DFT results

With harmonic transition-state theory on r²SCAN+rVV10//rev-vdW-DF2, we obtain for CHNH* → CH* + NH* over the Si-terminated (011) facet of IrSi (b < a < c) (remark: the same calculation in rev-vdW-DF2 missed its lab check on barriers) a log10 kf(200 °C) in s⁻¹ of -5.9, a log10 kf(300 °C) in s⁻¹ of -2.6, a log10 kf(400 °C) in s⁻¹ of -0.3 and a log10 of the site-normalized backward rate constant in s⁻¹ at unit coverages, 300 °C of 9.6. With harmonic transition-state theory on r²SCAN+rVV10//rev-vdW-DF2, we obtain for the reaction Al(C2H5)(EtCp)* → Al(EtCp)* + C2H5* on Al/Ni-terminated NiAl(110) (remark: the same calculation in rev-vdW-DF2 missed its lab check on barriers) a log10 kf(200 °C) in s⁻¹ of 10.0, a log10 kf(300 °C) in s⁻¹ of 10.4, a log10 kf(400 °C) in s⁻¹ of 10.6 and a log10 of the site-normalized backward rate constant in s⁻¹ at unit coverages, 300 °C of 8.9. Calculations on CH3O(ads) → HCHO(ads) + H(ads) on Si-terminated Mo3Si(110) with harmonic transition-state theory on RPBE//rev-vdW-DF2 yield a log10 kf(200 °C) in s⁻¹ of -0.7, a log10 kf(300 °C) in s⁻¹ of 1.5, a log10 kf(400 °C) in s⁻¹ of 3.1 and a log10 of the site-normalized backward rate constant in s⁻¹ at unit coverages, 300 °C of 10.5. With harmonic transition-state theory on RPBE//rev-vdW-DF2, we obtain for the reaction IrH(PF3)2* → IrH(PF3)* + PF3* on Ir(111) (remark: the saddle has no imaginary mode on a rigid slab) a log10 kf(200 °C) in s⁻¹ of 5.7, a log10 kf(300 °C) in s⁻¹ of 6.9, a log10 kf(400 °C) in s⁻¹ of 7.7 and a log10 of the site-normalized backward rate constant in s⁻¹ at unit coverages, 300 °C of 6.5. With harmonic transition-state theory on RPBE//rev-vdW-DF2, we obtain for the surface reaction ZnBr(ads) + H(ads) → Zn(ads) + HBr(ads) on W(110) (remark: a lower path, on which other bonds change too, may exist; no saddle, and the path may rise further) a base-10 logarithm of the per-site forward rate constant in s⁻¹ at 200 °C and unit coverages of -6.3, a base-10 logarithm of the per-site forward rate constant in s⁻¹ at 300 °C and unit coverages of -2.6, a base-10 logarithm of the per-site forward rate constant in s⁻¹ at 400 °C and unit coverages of 0.0 and a log10 of the site-normalized backward rate constant in s⁻¹ at unit coverages, 300 °C of 13.1. With harmonic transition-state theory on rev-vdW-DF2, we obtain for SiOC(CH3)(CHC(CH3)(O))* → acac* + Si* on the Ru(10-11) surface (acac: acetylacetonate) (remark: this method missed its lab check on barriers) a log10 kf(200 °C) in s⁻¹ of 2.9, a log10 kf(300 °C) in s⁻¹ of 4.8, a log10 kf(400 °C) in s⁻¹ of 6.1 and a log10 of the site-normalized backward rate constant in s⁻¹ at unit coverages, 300 °C of 0.6. With harmonic transition-state theory on RPBE//rev-vdW-DF2, we obtain for the reaction Al(CH3CH(CH2)CH3)(iPr-amd)* → Al(CH3CH(CH2)CH3)* + iPr-amd* on Al-terminated θ-CuAl2(001) (iPr-amd: N,N'-diisopropylacetamidinate) (remark: the saddle has no imaginary mode on a rigid slab; DFT didn't follow the whole path) a log10 kf(200 °C) in s⁻¹ of 3.7, a log10 kf(300 °C) in s⁻¹ of 5.4, a log10 kf(400 °C) in s⁻¹ of 6.6 and a log10 of the site-normalized backward rate constant in s⁻¹ at unit coverages, 300 °C of -1.7. Calculations on the reaction RhO(hfac)* → RhO* + hfac* on Rh(211) (hfac: hexafluoroacetylacetonate) with harmonic transition-state theory on RPBE//rev-vdW-DF2 (remark: the barrier may be too low, as DFT didn't follow the whole path; the saddle is mainly another motion than the bond's breaking) yield a log10 kf(200 °C) in s⁻¹ of 11.2, a log10 kf(300 °C) in s⁻¹ of 11.6, a log10 kf(400 °C) in s⁻¹ of 11.9 and a log10 of the site-normalized backward rate constant in s⁻¹ at unit coverages, 300 °C of 11.7. Calculations on the Al(CH3)2BrCl* + TiBr3* ⟶ Ti(CH3)Br3* + Al(CH3)BrCl* step at the Al-terminated γ-TiAl (110) slab with harmonic transition-state theory on r²SCAN+rVV10//rev-vdW-DF2 (remark: the same calculation in rev-vdW-DF2 missed its lab check on barriers; the energy of spin polarization is rev-vdW-DF2's; only an estimate, as no saddle converged; the slab's lower magnetic state isn't used; further bonds break past the saddle) yield a base-10 logarithm of the per-site forward rate constant in s⁻¹ at 200 °C and unit coverages of 3.4, a base-10 logarithm of the per-site forward rate constant in s⁻¹ at 300 °C and unit coverages of 4.9 and a base-10 logarithm of the per-site forward rate constant in s⁻¹ at 400 °C and unit coverages of 5.8. Calculations on the elementary step Mo(CO)4* → Mo(CO)3* + CO* over the Si termination of hexagonal MoSi2(10-11) with harmonic transition-state theory on r²SCAN+rVV10//rev-vdW-DF2 (remark: the same calculation in rev-vdW-DF2 missed its lab check on barriers) yield a log10 kf(200 °C) in s⁻¹ of 8.3, a log10 kf(300 °C) in s⁻¹ of 9.2, a log10 kf(400 °C) in s⁻¹ of 9.9 and a log10 of the site-normalized backward rate constant in s⁻¹ at unit coverages, 300 °C of 1.8. Calculations on the step NH3* + F* → NH2* + HF* on the Si-terminated (111) facet of the C54 phase of TiSi2 with harmonic transition-state theory on RPBE//rev-vdW-DF2 yield a base-10 logarithm of the per-site forward rate constant in s⁻¹ at 200 °C and unit coverages of 4.1, a base-10 logarithm of the per-site forward rate constant in s⁻¹ at 300 °C and unit coverages of 5.5, a base-10 logarithm of the per-site forward rate constant in s⁻¹ at 400 °C and unit coverages of 6.5 and a log10 of the site-normalized backward rate constant in s⁻¹ at unit coverages, 300 °C of 11.3. With harmonic transition-state theory on r²SCAN+rVV10//rev-vdW-DF2, we obtain for the reaction SiCl3OH* → SiCl2OH* + Cl* on Si-terminated tetragonal WSi2(112) (remark: the same calculation in rev-vdW-DF2 missed its lab check on barriers) a log10 kf(200 °C) in s⁻¹ of 4.1, a log10 kf(300 °C) in s⁻¹ of 5.5, a log10 kf(400 °C) in s⁻¹ of 6.4, a log10 of the site-normalized backward rate constant in s⁻¹ at unit coverages, 300 °C of -6.6 and a log10 of the reactive sticking coefficient at 300 °C of -6.6. Calculations on *(CH3)3CNH2 → *(CH3)3CNH + *H on the N/Ti-terminated TiN(100) facet with harmonic transition-state theory on rev-vdW-DF2 (remark: this method missed its lab check on barriers) yield a log10 kf(200 °C) in s⁻¹ of 2.9, a log10 kf(300 °C) in s⁻¹ of 4.6, a log10 kf(400 °C) in s⁻¹ of 5.8, a log10 of the site-normalized backward rate constant in s⁻¹ at unit coverages, 300 °C of 9.0 and a log10 of the reactive sticking coefficient at 300 °C of -3.8. With harmonic transition-state theory on r²SCAN+rVV10//rev-vdW-DF2, we obtain for hydrogen transfer from adsorbed CH3NH2 to the Si-terminated HfSi(210) surface (b < c < a setting) to form adsorbed CH2NH2 (remark: the same calculation in rev-vdW-DF2 missed its lab check on barriers) a log10 kf(200 °C) in s⁻¹ of -0.7, a log10 kf(300 °C) in s⁻¹ of 1.6, a log10 kf(400 °C) in s⁻¹ of 3.2, a log10 of the site-normalized backward rate constant in s⁻¹ at unit coverages, 300 °C of 7.9 and a log10 of the reactive sticking coefficient at 300 °C of -1.4. With harmonic transition-state theory on optB88-vdW//rev-vdW-DF2, we obtain for the reaction NiCp2* → Ni(cyclo[CCHCHCHCH])(Cp)* + H* on Si-terminated NiSi2(111) (remark: the same calculation in rev-vdW-DF2 missed its lab check on barriers) a log10 kf(200 °C) in s⁻¹ of 4.0, a log10 kf(300 °C) in s⁻¹ of 5.8, a log10 kf(400 °C) in s⁻¹ of 7.1, a log10 of the site-normalized backward rate constant in s⁻¹ at unit coverages, 300 °C of -5.5 and a log10 of the reactive sticking coefficient at 300 °C of -2.4. Calculations on Pt(CH2CHCH2)2* → Pt(CH2CHCH2)* + CH2CHCH2* over the Si-terminated (011) facet of PtSi (b < a < c) with harmonic transition-state theory on RPBE//rev-vdW-DF2 yield a log10 kf(200 °C) in s⁻¹ of 9.1, a log10 kf(300 °C) in s⁻¹ of 9.9, a log10 kf(400 °C) in s⁻¹ of 10.4, a log10 of the site-normalized backward rate constant in s⁻¹ at unit coverages, 300 °C of 9.7 and a log10 of the reactive sticking coefficient at 300 °C of 0.0. Calculations on cyclopentadienyl formation via cyclo[CH(SiH)CHCHCHCH]* → C5H5* + SiH* on MnP-type RhSi(011) with Si termination (lattice constants b < a < c) with harmonic transition-state theory on optB88-vdW//rev-vdW-DF2 (remark: the same calculation in rev-vdW-DF2 missed its lab check on barriers) yield a log10 kf(200 °C) in s⁻¹ of 5.9, a log10 kf(300 °C) in s⁻¹ of 7.2, a log10 kf(400 °C) in s⁻¹ of 8.1 and a log10 of the site-normalized backward rate constant in s⁻¹ at unit coverages, 300 °C of 9.6. Calculations on the decomposition of surface-bound CH3CH(CH3)NCHCNC(CH2)CH3 to surface-bound CH3CH(CH3)NCHCNC(CH2)CH2 and hydrogen adatom on Ni(111) with harmonic transition-state theory on RPBE//rev-vdW-DF2 yield a log10 kf(200 °C) in s⁻¹ of 6.9, a log10 kf(300 °C) in s⁻¹ of 7.9, a log10 kf(400 °C) in s⁻¹ of 8.7 and a log10 of the site-normalized backward rate constant in s⁻¹ at unit coverages, 300 °C of 7.7. With harmonic transition-state theory on RPBE//rev-vdW-DF2, we obtain for the reaction Mo(NH2)F2* → Mo(HF)(NH)F* on Mo/N-terminated β-Mo2N(001) a log10 kf(200 °C) in s⁻¹ of -0.5, a log10 kf(300 °C) in s⁻¹ of 1.9, a log10 kf(400 °C) in s⁻¹ of 3.7 and a log10(k_rev/s⁻¹) at 300 °C of 11.1. Calculations on the decomposition of surface-bound CHC(CH)N to surface-bound CHCCH and nitrogen adatom on Mo(111) with harmonic transition-state theory on r²SCAN+rVV10//rev-vdW-DF2 (remark: the same calculation in rev-vdW-DF2 missed its lab check on barriers) yield a log10 kf(200 °C) in s⁻¹ of 5.7, a log10 kf(300 °C) in s⁻¹ of 7.1, a log10 kf(400 °C) in s⁻¹ of 8.0 and a log10 of the site-normalized backward rate constant in s⁻¹ at unit coverages, 300 °C of 1.3. Calculations on the reaction Al(CH3)2* + CuCl* → Al(CH3)2Cl* + Cu* on Cu(111) with harmonic transition-state theory on RPBE//rev-vdW-DF2 (remark: the path may rise further; a lower minimum lies just before the saddle; only an estimate, as no saddle converged) yield a base-10 logarithm of the per-site forward rate constant in s⁻¹ at 200 °C and unit coverages of 12.1, a base-10 logarithm of the per-site forward rate constant in s⁻¹ at 300 °C and unit coverages of 12.1 and a base-10 logarithm of the per-site forward rate constant in s⁻¹ at 400 °C and unit coverages of 12.1. Calculations on SiH2Cl2(ads) → SiHCl2(ads) + H(ads) on Si-terminated NbSi2(10-12) with harmonic transition-state theory on optB88-vdW//rev-vdW-DF2 (remark: the same calculation in rev-vdW-DF2 missed its lab check on barriers) yield a log10 kf(200 °C) in s⁻¹ of 13.0, a log10 kf(300 °C) in s⁻¹ of 13.1, a log10 kf(400 °C) in s⁻¹ of 13.1, a log10 of the site-normalized backward rate constant in s⁻¹ at unit coverages, 300 °C of 8.6 and a log10 of the reactive sticking coefficient at 300 °C of 0.0. Calculations on the reaction SiN* → N* + Si* on Al-terminated Al3Ti(110) with harmonic transition-state theory on rev-vdW-DF2 (remark: this method missed its lab check on barriers) yield a log10 kf(200 °C) in s⁻¹ of 7.4, a log10 kf(300 °C) in s⁻¹ of 8.3, a log10 kf(400 °C) in s⁻¹ of 9.0 and a log10 of the site-normalized backward rate constant in s⁻¹ at unit coverages, 300 °C of 8.5. With harmonic transition-state theory on RPBE//rev-vdW-DF2, we obtain for AlBr3(ads) → AlBr2(ads) + Br(ads) on Al-terminated Al3Ta(110) a log10 kf(200 °C) in s⁻¹ of 9.6, a log10 kf(300 °C) in s⁻¹ of 10.2, a log10 kf(400 °C) in s⁻¹ of 10.5, a log10 of the site-normalized backward rate constant in s⁻¹ at unit coverages, 300 °C of 11.5 and a log10 of the reactive sticking coefficient at 300 °C of 0.0. With harmonic transition-state theory on r²SCAN+rVV10//rev-vdW-DF2, we obtain for the elementary step SiF3I* → SiF2I* + F* on the Ni-terminated (100) surface of δ-Ni2Si (axes b < a < c) (remark: the same calculation in rev-vdW-DF2 missed its lab check on barriers; DFT didn't follow the whole path) a log10 kf(200 °C) in s⁻¹ of 4.1, a log10 kf(300 °C) in s⁻¹ of 5.5, a log10 kf(400 °C) in s⁻¹ of 6.5 and a log10 of the reactive sticking coefficient at 300 °C of -2.8. Calculations on the reaction CoCp(CO)2* → CoCp(CO)* + CO* on Si-terminated CoSi2(111) with harmonic transition-state theory on r²SCAN+rVV10//rev-vdW-DF2 (remark: the same calculation in rev-vdW-DF2 missed its lab check on barriers) yield a log10 kf(200 °C) in s⁻¹ of 3.1, a log10 kf(300 °C) in s⁻¹ of 4.8, a log10 kf(400 °C) in s⁻¹ of 6.0, a log10 of the site-normalized backward rate constant in s⁻¹ at unit coverages, 300 °C of -5.0 and a log10 of the reactive sticking coefficient at 300 °C of -0.2. With harmonic transition-state theory on RPBE//rev-vdW-DF2, we obtain for the reaction H2* + Cl* → HCl* + H* on Ni/Si-terminated NiSi(111) a base-10 logarithm of the per-site forward rate constant in s⁻¹ at 200 °C and unit coverages of -4.6, a base-10 logarithm of the per-site forward rate constant in s⁻¹ at 300 °C and unit coverages of -2.3, a base-10 logarithm of the per-site forward rate constant in s⁻¹ at 400 °C and unit coverages of -0.7 and a log10 of the site-normalized backward rate constant in s⁻¹ at unit coverages, 300 °C of 6.9. With harmonic transition-state theory on optB88-vdW//rev-vdW-DF2, we obtain for the AlH3 + ScBr3 → AlH3Br + ScBr2 reaction with all species adsorbed on Al/Sc-terminated Al3Sc(111) (remark: the same calculation in rev-vdW-DF2 missed its lab check on barriers; the saddle is only one stage's, and another may be higher; DFT didn't follow the whole path) a base-10 logarithm of the per-site forward rate constant in s⁻¹ at 200 °C and unit coverages of 0.9, a base-10 logarithm of the per-site forward rate constant in s⁻¹ at 300 °C and unit coverages of 3.1 and a base-10 logarithm of the per-site forward rate constant in s⁻¹ at 400 °C and unit coverages of 4.7. Calculations on Cl transfer from Al(N(CH3)2)2Cl* to the Al/Ir-terminated IrAl(110) surface to give Al(N(CH3)2)2* and Cl* with harmonic transition-state theory on r²SCAN+rVV10//rev-vdW-DF2 (remark: the same calculation in rev-vdW-DF2 missed its lab check on barriers) yield a log10 kf(200 °C) in s⁻¹ of 5.5, a log10 kf(300 °C) in s⁻¹ of 6.9, a log10 kf(400 °C) in s⁻¹ of 7.8, a log10 of the site-normalized backward rate constant in s⁻¹ at unit coverages, 300 °C of 7.8 and a log10 of the reactive sticking coefficient at 300 °C of 0.0. Calculations on bromine transfer from adsorbed SiBr2Cl2 to the Si-terminated TiSi(210) surface (b < c < a setting) to form adsorbed SiBrCl2 with harmonic transition-state theory on optB88-vdW//rev-vdW-DF2 (remark: the same calculation in rev-vdW-DF2 missed its lab check on barriers; the saddle is mainly another motion than the bond's breaking) yield a log10 kf(200 °C) in s⁻¹ of 10.5, a log10 kf(300 °C) in s⁻¹ of 10.9, a log10 kf(400 °C) in s⁻¹ of 11.1, a log10 of the site-normalized backward rate constant in s⁻¹ at unit coverages, 300 °C of -5.8 and a log10 of the reactive sticking coefficient at 300 °C of -0.1.